DFT results

Formula & Symmetry & System & Method & V/N [A^3/atom] \\
\hline
Au$_{2}$Bi$_{2}$PNCl$_{2}$ & R3m & at 3 GPa & rVV10 & 23.4 \\
KYAg$_{10}$ & P6/mmm & - & DFT (PBEsol) & 20.2 \\
cubic Cs3Sb & Fm-3m & - & DFT-LDA & 42.9 \\
KLiTe$_{2}$ & P6$_{3}$/mmc & at 0.5 GPa & PBE+D3(BJ) & 32.5 \\